Task: estimate the r2SCAN+rVV10 result for a 2D slab of AlGa2N3 in Fmm2 (layer count 2).
Answer: conduction band minimum below the vacuum level 3.04 eV

Q: What does HSEsol give for the (11-20) facet of ordered PbTe0.5S0.5 in R-3m (8.7 Å slab)?
A: The conduction band minimum below the vacuum level is 3.53 eV.

Q: What does PBEsol give for the (001) facet of SnF2 in P41212 (6.3 Å slab)?
A: The conduction band minimum below the vacuum level is 2.79 eV.

Task: estimate the LAK result for the (001) facet of cubic ScN (18.0 Å slab).
Answer: conduction band minimum below the vacuum level 3.40 eV